Simulation summary

Formula  Space group  System  Theory  Remark  Phonon resistivity ρph perpendicular to c at T = 300 K [μΩ cm]  Phonon contribution to the c-axis resistivity at 300 K [μΩ cm]  Electron-phonon mass enhancement parameter λ  Mean free path le of conduction electrons at 300 K [nm]  experimental value
MgTaGe  P4/nmm  -  r²SCAN  -  15.98  208.0  0.328  9.177  -
SrNi2P2  I4/mmm  -  r²SCAN  -  24.30  64.19  0.612  3.857  -
RuRh4Al5  P4/mmm  on the lattice of RuCo4Al5  r²SCAN  -  3.817  3.517  0.092  62.19  -
NbPdZn2  P4/mmm  -  r²SCAN  -  12.60  18.92  0.361  9.596  -
LaAlSi2  P-3m1  -  r²SCAN  -  20.39  175.5  0.386  8.863  -
HfW3  P4/mmm  -  r²SCAN  -  8.998  9.716  0.503  8.503  -
Ti3ZnGa3Ge2  P-62m  -  GGA-PBEsol  doubtful  75.86  91.43  0.327  3.901  -
V3Re5  P4/mmm  -  r²SCAN  -  15.95  23.59  0.623  4.900  -
TaCu5  P4/mmm  -  r²SCAN  -  11.69  22.17  0.529  7.302  -
CaRuNiSi2  I-4m2  on the lattice of CaRuPtSi2  r²SCAN  -  17.34  15.67  0.254  9.436  -
AlB2-type VB2  P6/mmm  -  GGA-PBEsol  -  8.199  6.154  0.298  10.11  resistivity 16 μΩ cm (AlB2 type, 293 K), resistivity 13 μΩ cm
TaW5Mo2  I4/mmm  -  r²SCAN  -  4.664  4.698  0.225  21.87  -
RuRhNiAl3  P4mm  -  r²SCAN  -  8.356  8.292  0.162  26.09  -
MgY2Cu  P4/mmm  on the lattice of MgY2Ag  r²SCAN  -  43.89  70.02  0.665  3.146  -
Hf3Zn2Sn  P4/mmm  -  r²SCAN  -  33.31  90.69  0.514  3.792  -
Au2B  P63/mmc  on the lattice of Pt2B  GGA-PBEsol  -  11.01  10.03  0.485  9.031  -
ScZn3  P63/mmc  on the lattice of TiZn3  GGA-PBEsol  -  17.32  16.99  0.322  7.556  -
MgYAl4  P-3m1  -  GGA-PBEsol  -  23.77  28.29  0.350  7.665  -
SrMgAg5  I-4m2  -  r²SCAN  -  9.916  10.92  0.251  16.20  -
Zr2AgAl  I4/mmm  on the lattice of Zr2ZnAl  r²SCAN  -  20.50  35.88  0.450  5.104  -
SrAl2SiSn  P3m1  -  r²SCAN  doubtful  66.41  303.4  0.316  7.204  -
ZnNi4AlP  P4/mmm  -  r²SCAN  -  20.02  10.65  0.342  8.075  -
V3Zn  P4/mmm  on the lattice of V3Al  GGA-PBEsol  -  35.03  51.46  0.680  2.428  -
ScMg3  P63/mmc  -  GGA-PBEsol  -  22.29  23.92  0.321  6.035  -